Task: estimate the MACE-MPA-0 (machine-learned potential) result for cubic Al2 B1 Rh6 in Fm-3m, cubic.
Answer: mean atomic volume 13.6 Å³/atom

Task: estimate the HSE06 hybrid DFT result for the (110) surface of La4HfAs5 in I4 (13.3 Å film).
Answer: DOS within ~0.2 eV of EF 0.207 states/eV per atom

Q: What does HSE06 hybrid DFT give for a neutral H interstitial in PtAgF6 in R-3 (32-atom cell)?
A: The DOS within ~0.4 eV of EF is 0.435 states/eV per atom.

Q: What does HSE12s give for the (010) monoclinic Ga4 Ir2 Sr3 surface in C2/m, monoclinic (4.5 Å slab)?
A: The calculated band gap is 0.00 eV.

Task: estimate the HSE06 hybrid DFT result for the (001) monoclinic Co2 Ni3 Pt4 surface in C2/m, monoclinic (12.8 Å slab).
Answer: magnetic moment per atom 1.03 μB per atom

Q: What does MACE-MPA-0 (machine-learned potential) give for rhombohedral Co1 Ge2 Pd1 Si2 in R3m, rhombohedral?
A: The bulk elastic modulus is 129 GPa.

Q: What does DFT (PBEsol) give for a manganese-for-indium substitution (MnIn) (6-fold site) in brownmillerite Sr2In2O5 (site fraction 1/8)?
A: The net spin magnetization integrated over the cell is 4 μ_B and the maximum site-projected spin moment is 3.212 μ_B.

Task: estimate the mTASK result for a titanium-for-vanadium substitution (Ti_V) in scheelite-type scandium vanadate (site fraction 1/8).
Answer: net spin magnetization integrated over the cell 1 μ_B and maximum site-projected spin moment 0.131 μ_B

Task: estimate the HSE06 hybrid DFT result for the (11-20) rhombohedral In2 Se1 Te1 surface in R-3m, rhombohedral (6.4 Å slab).
Answer: calculated band gap 0.00 eV

Q: What does DFT (PBEsol) give for orthorhombic B1 Ga1 In1 Sb3 in Imm2, orthorhombic?
A: The bulk elastic modulus is 59 GPa.

Q: What does GFN1-xTB (tight binding) give for SnGe2Si2 in P1?
A: The alloy formation enthalpy from the Imm2 parent compounds Ge3Si2 and Sn3Si2 is -117.3 meV atom⁻¹.

Q: What does r2SCAN meta-GGA give for the (001) surface of Ni6AuZn5 in P2/m (6.2 Å film)?
A: The mean NN distance is 2.480 Å, the extent of the slab's atomic coordinates along the surface normal is 4.387 Å and the min. internuclear distance is 2.463 Å.

Task: estimate the DFT-LDA result for the (110) inverse Heusler Fe2CoGe surface (6.0 Å slab).
Answer: magnetic moment per atom 1.44 μB per atom

Q: What does r2SCAN meta-GGA give for the (110) tetragonal In2 Sb1 Te1 surface in P4/mmm, tetragonal (6.1 Å slab) (remark: doubtful)?
A: The electron work function is 4.68 eV.

Task: estimate the HSE06 hybrid DFT result for Sn substituting for Si in Zr2Ge3SiN8 in R3m (1 in 4).
Answer: calculated widest band gap in the vicinity of the Fermi level 2.337 eV and calculated energy gap between occupied and unoccupied states 2.337 eV

Q: What does r2SCAN meta-GGA give for a neutral indium vacancy defect (VIn) in rhombohedral Ga1 In1 Mn2 O6 in R3, rhombohedral (40 atoms/cell)?
A: The avg. 1NN radial relaxation around the defect (+ outward, − inward) is 0.140 Å and the maximum host-atom displacement is 0.285 Å.